Computed values

formula & symmetry & case & functional & IP [eV] \\
\hline
Zn$_{5}$Se$_{3}$Te$_{2}$ (1 0 0) & Imm2, No. 44 & film thickness 6.2 Å & HSE06@PBE & 6.06 \\